Formula  Symmetry  Theory  Bulk modulus [GPa]
Pt$_2$CuZn  P4/mmm  DFT (r2SCAN)  205